First-principles data

[hybrid DFT (HSE06)] ThNiSi (I4_1md, tetragonal), (110) facet, film 4.3 angstroms in thickness: computed electronic band gap = 0.2 eV
[hybrid DFT (HSE06)] SrScSn (P4/nmm, tetragonal), (100) facet, film 7.2 angstroms in thickness: computed electronic band gap = 0.0 eV
[DFT-LDA] tantalum dihydride (Fm-3m, cubic), (111) facet, film 20.8 angstroms in thickness: computed electronic band gap = 0.0 eV
[hybrid DFT (HSE06)] Hf3In5 (Cmmm): computed electronic band gap = 0.0 eV